First-principles data

MgGeO3 ilmenite, under 4 GPa by GGA-PBEsol => hole effective mass (harmonic mean over directions) 1.957 m0, Hill shear modulus 105.5 GPa, isotropic Young's modulus in the Voigt–Reuss–Hill (VRH) scheme 268.2 GPa, C11 380.3 GPa, C12 152.9 GPa
tetragonal Zn2STe [#115] by rev-vdW-DF2 => electron effective mass m* 0.11 m0